{"compound": "W3B", "space_group": "Cmcm, orthorhombic", "method": "PBEsol", "formation energy [eV/atom]": -0.16}
{"compound": "RhPtPd2Ga2", "space_group": "Pmc21, orthorhombic", "method": "r2SCAN+SOC", "remark": "doubtful: it includes the strain energy of another functional's geometry", "formation energy [eV/atom]": -0.59}
{"compound": "PtZn3", "space_group": "I4/mmm, tetragonal", "method": "LDA", "remark": "doubtful: it includes the strain energy of another functional's geometry", "formation energy [eV/atom]": -0.40}
{"compound": "Ta3VSe10", "space_group": "Pm", "method": "LDA", "remark": "doubtful: it includes the strain energy of another functional's geometry", "formation energy [eV/atom]": -0.29}
{"compound": "Sr4PBr5", "space_group": "C2/m", "method": "r²SCAN", "formation energy [eV/atom]": -2.28}
{"compound": "Zr2Ge", "space_group": "I4/mmm, tetragonal", "method": "optPBE-vdW", "remark": "doubtful: it includes the strain energy of another functional's geometry", "formation energy [eV/atom]": -0.67}
{"compound": "SrZnO2", "space_group": "Cmcm, orthorhombic", "method": "r²SCAN", "formation energy [eV/atom]": -2.32}
{"compound": "PbCdSn2Se4", "space_group": "Cccm, orthorhombic", "method": "WC", "remark": "doubtful: it includes the strain energy of another functional's geometry", "formation energy [eV/atom]": -0.51}
{"compound": "MgLa2Cu2", "space_group": "P4/mbm, tetragonal", "method": "HSE06", "remark": "doubtful: it includes the strain energy of another functional's geometry", "formation energy [eV/atom]": -0.21}
{"compound": "K4MgCdSn2", "space_group": "P-6m2", "method": "PBEsol", "formation energy [eV/atom]": -0.18}
{"compound": "ThCr2Si2-type TbFe2Ge2", "method": "PET-OMat-S (machine-learned potential)", "formation energy [eV/atom]": -0.47}
{"compound": "Cu4In2Al2S6TeSe", "space_group": "P1", "method": "HSE06", "formation energy [eV/atom]": -0.72}
{"compound": "AuIn", "space_group": "P63/mmc, hexagonal", "method": "r²SCAN", "formation energy [eV/atom]": -0.28, "lab value": "AuIn (phase not stated): formation enthalpy -10.8 kcal/mol (298.15 K)"}
{"compound": "RbSbS2", "space_group": "P-1", "method": "MACE-MPA-0 (machine-learned potential)", "formation energy [eV/atom]": -0.74}
{"compound": "Rh2Pt", "space_group": "I4/mmm, tetragonal", "method": "HSE06", "remark": "doubtful: it includes the strain energy of another functional's geometry", "formation energy [eV/atom]": -0.02}
{"compound": "AuAsO4", "space_group": "C2/c, monoclinic", "method": "PBEsol", "remark": "doubtful: it relaxed to a cell whose proportions differ from the given one's by over 8%", "formation energy [eV/atom]": -0.78}
{"compound": "IrSnTe4", "space_group": "C2/m", "method": "optB88-vdW", "remark": "doubtful: it includes the strain energy of another functional's geometry", "formation energy [eV/atom]": -0.09}
{"compound": "La2ScTe2S2", "space_group": "I4/mmm, tetragonal", "method": "MS-PBEl", "remark": "doubtful: it includes the strain energy of another functional's geometry", "formation energy [eV/atom]": -1.78}
{"compound": "Re2VSe5Te", "space_group": "Cm, monoclinic", "method": "SevenNet-l3i5 (machine-learned potential)", "remark": "doubtful: it includes the strain energy of another functional's geometry", "formation energy [eV/atom]": -0.27}
{"compound": "AlB2-type YB2", "space_group": "P6/mmm", "method": "HSE06", "remark": "doubtful: it includes the strain energy of another functional's geometry", "formation energy [eV/atom]": -0.63}
{"compound": "Mg4TeSeCl4", "space_group": "C2/m", "method": "r2SCAN+D4", "remark": "doubtful: it includes the strain energy of another functional's geometry", "formation energy [eV/atom]": -1.75}
{"compound": "ordered Ba0.75Sr0.25Si2", "space_group": "P-3m1, trigonal", "method": "PET-MAD-S 1.6 (machine-learned potential)", "formation energy [eV/atom]": -0.43}
{"compound": "LaAuZn2Si", "space_group": "Imm2, orthorhombic", "method": "PBEsol", "formation energy [eV/atom]": -0.58}
{"compound": "Hf6Ti6Al3In", "space_group": "Fmm2, orthorhombic", "method": "r²SCAN", "formation energy [eV/atom]": -0.20}
{"compound": "Ti2Pt2Se3STe4", "space_group": "P1", "method": "rev-vdW-DF2", "remark": "doubtful: it relaxed to a cell whose proportions differ from the given one's by over 8%", "formation energy [eV/atom]": -0.69}
{"compound": "ordered PtSe1.5S0.5", "space_group": "P-3m1, trigonal", "method": "rev-vdW-DF2", "formation energy [eV/atom]": -0.40}
{"compound": "RbCaCl3", "space_group": "P4/mbm, tetragonal", "method": "PBEsol", "formation energy [eV/atom]": -2.32}
{"compound": "Sc3TiCo16Au4", "space_group": "P-43m", "method": "r²SCAN", "remark": "doubtful", "formation energy [eV/atom]": -0.20}
{"compound": "La2Cu3Al", "space_group": "P63/mmc", "method": "vdW-DF3-opt1", "remark": "doubtful: it includes the strain energy of another functional's geometry", "formation energy [eV/atom]": -0.27}
{"compound": "hexagonal perovskite Ba5Ta4O15", "method": "optB86b-vdW", "remark": "doubtful: it includes the strain energy of another functional's geometry", "formation energy [eV/atom]": -3.30}
{"compound": "MgHgZnCdS4", "space_group": "Pm", "method": "r²SCAN", "formation energy [eV/atom]": -0.89}
{"compound": "Sc4GeS3", "space_group": "I4/mmm, tetragonal", "method": "OFR2", "remark": "doubtful: it includes the strain energy of another functional's geometry", "formation energy [eV/atom]": -1.79}